Crystal	Space group	Functional	Remark	Energy of mixing ΔE_mix (reference states: In3Ga2P3As2 and In3Ga2P3Sb2, both in space group Cm) [meV/atom]
Ga4In6P6SbAs3	Pm	PBEsol	doubtful: it includes the strain energy of another functional's geometry	-2.292